Simulation summary

Formula, Symmetry, Method, Result
K3HCl2, P-3m1, PET-MAD-S 1.6+D3(BJ) (machine-learned potential), elastic constant C44 15.89 GPa; Poisson's ratio (Hill average) 0.242; longitudinal speed of sound in a polycrystal 4.116 km/s; transverse speed of sound in a polycrystal 2.400 km/s; elastic Debye temperature 261.8 K
hexagonal Ru6TaW, "P-6m2, #187", PBEsol, bulk modulus 321 GPa